Simulation summary

Ti3CN2(0 0 1) surface [Immm, #71], 13.5 Å film
functional: r2SCAN
E_vac − EF: 2.82 eV

FeB-type TiSi [Pnma, #62], neutral B interstitial (B(i)), 32-atom cell, Si-rich
functional: SevenNet-0 (machine-learned potential)
E_form: 0.02 eV